Simulation summary

HSE06 hybrid DFT predicts that trigonal YGaTeO₆ [#149] has an enthalpy of formation of -2.11 eV atom⁻¹.
r2SCAN meta-GGA gives trigonal Hf₃RuRh₂ [#164] an enthalpy of formation of -0.85 eV atom⁻¹.
r²SCAN+D4 predicts that tetragonal LiI₃ [#132] has an enthalpy of formation of -0.58 eV atom⁻¹.
r²SCAN+rVV10 predicts that monoclinic LiCuZrS₃ [#8] has an enthalpy of formation of -1.37 eV atom⁻¹.